DFT results

Crystal & Space group & Functional & Enthalpy of mixing ΔH$_{mix}$ from the C2 end members Cd$_{2}$Sn$_{2}$As$_{3}$Sb and Zn$_{2}$Sn$_{2}$As$_{3}$Sb [meV atom⁻¹] \\
\hline
ZnCdSn2As3Sb & P1 & PBEsol & 4.565 \\